Simulation summary

Si: silicon with 3 B and 1 Ga added, and 3 Si removed, structure 54de44 / PBEsol / E − E_start 0.07 eV